Relaxed structures from a DFT study of these cases:
- interstitial He in Pd2Si (P-62m)
- a neutral Pd vacancy in Pd2Si (P-62m); the lowest of the inequivalent Pd sites
- He trapped at a vacancy of Pd in Pd2Si (P-62m); the lowest of the inequivalent Pd sites
- a neutral Si vacancy in Pd2Si (P-62m); the lowest of the inequivalent Si sites
- He trapped at a vacancy of Si in Pd2Si (P-62m); the lowest of the inequivalent Si sites
- He migration by the interstitial mechanism in Pd2Si (P-62m)

They can include metastable forms, forms that only their symmetry keeps from distorting, and reference structures, such as a clean host or a free molecule. Many lattices were held, and may come from another functional. Learned potentials proposed many of the starting structures, and made any amorphous part.

A supercell (1 He, 72 Pd and 36 Si atoms), relaxed in r2SCAN:
109
Lattice="0 -11.2138 0 -9.7114 -5.6069 0 0 0 -14.034" pbc="T T T"
Si -9.701 -13.116 -13.982
Si -3.267 -13.079 -13.981
Pd -8.22 -11.119 -13.973
Pd -1.706 -11.148 -13.97
Pd -5.571 -9.772 -13.973
Si -3.24 -9.345 -14.01
Si -6.459 -7.451 -13.978
Pd -8.925 -7.169 -13.978
Pd -2.447 -7.115 -13.974
Pd -2.282 -4.144 -13.974
Si -0.002 -3.74 -13.264
Si -9.683 -16.762 -12.281
Pd -7.717 -13.455 -12.298
Si -6.439 -11.267 -12.278
Pd -3.923 -11.317 -12.255
Pd -1.179 -8.945 -12.254
Pd -4.604 -7.769 -12.253
Pd -7.153 -5.564 -12.301
Si -3.304 -5.615 -12.279
Pd -4.559 -3.413 -12.302
Pd -7.569 -8.927 -12.242
Pd -0.708 -5.812 -12.247
Pd -1.433 -2.091 -12.244
Pd -8.197 -11.195 -10.558
Pd -8.873 -7.106 -10.558
Pd -2.362 -4.13 -10.565
Pd -8.826 -15.353 -10.495
Si -3.256 -13.072 -10.483
Pd -5.644 -12.716 -10.497
Pd -1.706 -11.165 -10.507
Pd -5.583 -9.764 -10.503
Si -3.238 -9.345 -10.499
Si -6.461 -7.462 -10.481
Si 0 -7.498 -10.477
Pd -2.431 -7.107 -10.503
Pd -4.955 -5.575 -10.495
Si -6.473 -3.737 -10.512
Si 0 -3.738 -10.441
Pd -7.784 -13.394 -8.771
Pd -3.923 -11.253 -8.771
Si -6.501 -11.213 -8.771
Pd -7.711 -8.991 -8.771
Pd -1.232 -8.98 -8.771
Pd -4.56 -7.793 -8.771
Pd -7.174 -5.657 -8.771
Si -9.706 -5.633 -8.771
Si -3.223 -5.581 -8.771
Pd -0.698 -5.631 -8.77
Pd -4.456 -3.377 -8.771
Pd -1.299 -2.192 -8.771
Si -3.256 -13.072 -7.058
Si -6.461 -7.462 -7.061
Si 0 -7.498 -7.065
Si 0 -3.738 -7.098
Pd -8.826 -15.354 -7.047
Pd -5.644 -12.716 -7.044
Pd -8.197 -11.195 -6.984
Pd -1.706 -11.165 -7.034
Pd -5.584 -9.764 -7.039
Si -3.238 -9.345 -7.041
Pd -8.873 -7.106 -6.983
Pd -2.431 -7.107 -7.038
Pd -4.956 -5.575 -7.047
Pd -2.362 -4.13 -6.977
Si -6.473 -3.737 -7.029
Si -9.683 -16.762 -5.261
Si -6.439 -11.267 -5.263
Pd -3.923 -11.317 -5.286
Pd -7.57 -8.928 -5.3
Pd -1.178 -8.945 -5.287
Pd -4.605 -7.769 -5.288
Pd -0.709 -5.811 -5.295
Si -3.304 -5.615 -5.262
Pd -1.431 -2.092 -5.297
Pd -7.718 -13.455 -5.243
Pd -7.153 -5.564 -5.24
Pd -4.559 -3.413 -5.239
Si -0.001 -3.74 -4.274
Si -9.701 -13.116 -3.559
Si -3.267 -13.079 -3.561
Pd -8.222 -11.118 -3.568
Pd -1.706 -11.148 -3.572
Pd -5.571 -9.772 -3.569
Si -6.459 -7.451 -3.563
Pd -8.925 -7.169 -3.564
Pd -2.447 -7.115 -3.567
Pd -2.283 -4.145 -3.565
Si -3.24 -9.345 -3.53
Pd -8.838 -15.353 -3.435
Pd -5.638 -12.704 -3.438
Pd -4.948 -5.589 -3.436
Si -6.474 -3.738 -3.382
Pd -7.842 -13.304 -1.753
Si -6.53 -11.117 -1.754
Pd -3.916 -11.127 -1.754
He -9.704 -9.359 -1.752
Pd -1.352 -9.041 -1.754
Pd -7.371 -8.746 -1.753
Pd -4.448 -7.867 -1.754
Pd -0.653 -6.072 -1.754
Pd -7.218 -5.756 -1.754
Si -3.126 -5.606 -1.753
Pd -4.363 -3.376 -1.753
Pd -1.682 -2.014 -1.754
Si -0.061 -0.099 -1.754
Pd -8.838 -15.353 -0.072
Pd -5.638 -12.704 -0.069
Pd -4.948 -5.589 -0.071
Si -6.474 -3.738 -0.124

A supercell (1 He, 71 Pd and 36 Si atoms), relaxed in r2SCAN:
108
Lattice="0 -11.2138 0 -9.7114 -5.6069 0 0 0 -14.034" pbc="T T T"
Pd -8.826 -15.365 -13.993
Pd -8.206 -11.22 -13.973
Si -6.469 -7.473 -14.011
Pd -8.825 -7.068 -13.997
Pd -4.963 -5.606 -14.007
Si -6.469 -3.738 -14.013
Si -9.707 -13.128 -13.918
Si -9.705 -9.306 -13.918
Pd -7.709 -13.441 -12.264
Si -6.44 -11.214 -12.282
Pd -3.925 -11.202 -12.309
Si -0.038 -11.218 -12.275
Pd -7.708 -8.989 -12.265
Pd -1.316 -9.034 -12.304
Pd -4.511 -7.826 -12.281
Si -3.227 -5.609 -12.297
Pd -0.713 -5.61 -12.327
Pd -4.506 -3.39 -12.278
Pd -1.313 -2.185 -12.301
Pd -7.157 -5.608 -12.23
Pd -8.203 -11.216 -10.556
Pd -8.874 -15.333 -10.53
Pd -5.616 -12.698 -10.515
Pd -1.733 -11.216 -10.518
Pd -5.616 -9.734 -10.513
Si -3.245 -9.342 -10.522
Si -6.475 -7.471 -10.513
Si -0.003 -7.477 -10.526
Pd -8.873 -7.099 -10.524
Pd -2.371 -7.093 -10.537
Pd -4.94 -5.61 -10.521
Pd -2.371 -4.127 -10.536
Si -6.473 -3.745 -10.515
Si -0.003 -3.739 -10.523
Si -3.247 -1.875 -10.523
Pd -7.764 -13.414 -8.771
Si -6.499 -11.218 -8.771
Pd -3.933 -11.216 -8.771
Si -0.012 -11.213 -8.771
Pd -7.755 -9.018 -8.771
Pd -1.291 -9.009 -8.771
Pd -4.494 -7.815 -8.771
Pd -7.173 -5.596 -8.771
Si -3.223 -5.609 -8.771
Pd -0.687 -5.602 -8.771
Pd -4.49 -3.401 -8.771
Pd -1.301 -2.203 -8.771
Pd -8.874 -15.332 -7.012
Pd -5.617 -12.698 -7.027
Pd -8.202 -11.216 -6.986
Pd -1.733 -11.216 -7.023
Pd -5.616 -9.733 -7.029
Si -3.245 -9.342 -7.019
Si -6.475 -7.471 -7.029
Si -0.003 -7.477 -7.015
Pd -8.873 -7.1 -7.019
Pd -2.371 -7.093 -7.005
Pd -4.94 -5.61 -7.02
Pd -2.371 -4.127 -7.006
Si -6.473 -3.745 -7.027
Si -0.003 -3.739 -7.02
Si -3.247 -1.875 -7.018
Pd -7.709 -13.441 -5.277
Si -6.439 -11.214 -5.26
Si -0.037 -11.218 -5.267
Pd -7.708 -8.989 -5.277
Pd -4.51 -7.827 -5.261
Pd -7.158 -5.609 -5.312
Pd -4.506 -3.39 -5.263
Pd -3.925 -11.202 -5.232
Pd -1.316 -9.034 -5.238
Si -3.227 -5.609 -5.245
Pd -0.713 -5.611 -5.215
Pd -1.313 -2.185 -5.241
Si -9.706 -13.128 -3.624
Pd -8.208 -11.218 -3.568
Si -9.704 -9.305 -3.623
Pd -8.826 -15.365 -3.549
Pd -5.638 -12.705 -3.475
Pd -5.647 -9.723 -3.471
Si -6.469 -7.473 -3.53
Pd -8.825 -7.068 -3.544
Pd -2.381 -7.088 -3.464
Pd -4.963 -5.606 -3.535
Pd -2.377 -4.13 -3.469
Si -6.469 -3.738 -3.529
Pd -1.717 -11.216 -3.441
Si -3.243 -9.342 -3.442
Si -3.238 -1.876 -3.441
Pd -7.902 -13.37 -1.753
Si -6.587 -11.217 -1.754
Pd -3.962 -11.208 -1.754
Pd -7.923 -9.073 -1.753
Pd -1.12 -8.918 -1.754
Pd -4.542 -7.794 -1.754
Si -9.659 -5.607 -1.754
Pd -7.147 -5.601 -1.754
Si -3.276 -5.606 -1.754
He -0.561 -5.611 -1.754
Pd -4.532 -3.418 -1.754
Pd -1.13 -2.293 -1.754
Pd -1.717 -11.216 -0.067
Si -3.243 -9.342 -0.066
Si -3.238 -1.876 -0.067
Pd -5.639 -12.706 -0.033
Pd -5.647 -9.723 -0.037
Pd -2.382 -7.088 -0.044
Pd -2.378 -4.131 -0.041

A supercell (1 He, 72 Pd and 35 Si atoms), relaxed in r2SCAN:
108
Lattice="0 -11.2138 0 -9.7114 -5.6069 0 0 0 -14.034" pbc="T T T"
Pd -7.723 -13.418 -12.271
Si -6.45 -11.204 -12.284
Pd -3.907 -11.205 -12.256
Si -0.021 -11.198 -12.282
Pd -1.293 -8.993 -12.253
Pd -4.517 -7.834 -12.254
Pd -7.178 -5.585 -12.268
Si -3.245 -5.632 -12.284
Pd -4.529 -3.425 -12.266
Pd -7.556 -8.892 -12.222
Pd -0.688 -5.824 -12.225
Pd -1.459 -2.101 -12.224
Si -9.71 -9.345 -10.832
Pd -8.181 -11.174 -10.56
Pd -8.892 -7.104 -10.557
Pd -2.349 -4.15 -10.559
Pd -8.857 -15.33 -10.525
Si -6.476 -14.951 -10.54
Pd -5.614 -12.7 -10.523
Pd -1.712 -11.166 -10.468
Pd -5.58 -9.758 -10.464
Si -3.239 -9.346 -10.48
Si -6.476 -7.481 -10.481
Si -0.007 -7.472 -10.491
Pd -2.428 -7.111 -10.466
Pd -4.955 -5.61 -10.52
Si -3.234 -1.868 -10.492
Pd -7.782 -13.393 -8.791
Si -6.494 -11.223 -8.768
Pd -7.758 -8.994 -8.773
Si -9.697 -5.618 -8.77
Pd -7.172 -5.636 -8.791
Si -3.233 -5.585 -8.767
Pd -0.672 -5.616 -8.776
Pd -4.471 -3.386 -8.789
Pd -1.288 -2.213 -8.778
Pd -3.923 -11.263 -8.732
Pd -1.233 -8.978 -8.737
Pd -4.558 -7.791 -8.734
Pd -8.826 -15.337 -7.017
Pd -5.638 -12.727 -7.017
Pd -8.19 -11.208 -7.017
Pd -1.698 -11.205 -7.017
Pd -5.622 -9.748 -7.018
Si -9.708 -9.343 -7.016
Si -3.24 -9.348 -7.017
Si -6.487 -7.488 -7.017
Si -0.009 -7.463 -7.018
Pd -8.863 -7.093 -7.017
Pd -2.398 -7.085 -7.017
Pd -4.967 -5.578 -7.017
Pd -2.367 -4.127 -7.017
Si -6.478 -3.739 -7.017
Si -3.223 -1.872 -7.017
Pd -3.923 -11.262 -5.302
Si -6.494 -11.223 -5.266
Pd -7.757 -8.993 -5.261
Pd -1.232 -8.978 -5.297
Pd -4.558 -7.791 -5.301
Si -9.697 -5.617 -5.264
Si -3.232 -5.585 -5.267
Pd -0.672 -5.618 -5.258
Pd -1.29 -2.212 -5.256
Pd -7.782 -13.393 -5.242
Pd -7.172 -5.635 -5.243
Pd -4.472 -3.386 -5.245
Pd -1.712 -11.166 -3.567
Pd -5.58 -9.757 -3.57
Si -3.239 -9.346 -3.553
Si -6.476 -7.48 -3.554
Pd -2.428 -7.111 -3.568
Pd -8.857 -15.33 -3.509
Si -6.475 -14.95 -3.494
Pd -5.614 -12.699 -3.512
Pd -8.181 -11.174 -3.474
Si -0.006 -7.472 -3.543
Pd -8.893 -7.104 -3.478
Pd -4.955 -5.61 -3.515
Pd -2.348 -4.15 -3.475
Si -3.234 -1.868 -3.543
Si -9.71 -9.344 -3.198
Pd -7.722 -13.418 -1.763
Si -6.449 -11.204 -1.751
Pd -3.907 -11.204 -1.778
Si -0.022 -11.197 -1.752
Pd -1.294 -8.994 -1.781
Pd -7.556 -8.892 -1.811
Pd -4.516 -7.835 -1.78
Pd -0.689 -5.825 -1.809
Pd -7.178 -5.586 -1.767
Si -3.245 -5.633 -1.751
Pd -4.528 -3.424 -1.769
Pd -1.46 -2.101 -1.812
Pd -8.872 -15.279 -0.001
Si -9.708 -13.025 0
Pd -5.56 -12.716 0
Pd -8.121 -11.21 0
Pd -1.708 -11.183 0
Pd -5.592 -9.752 0
He -9.709 -9.35 0.001
Si -3.237 -9.347 0.001
Si -6.531 -7.502 0
Pd -2.414 -7.104 0
Pd -8.889 -7.031 -0.001
Pd -4.995 -5.651 -0.001
Pd -2.419 -4.181 -0.001
Si -6.478 -3.741 0
Si -3.188 -1.903 0
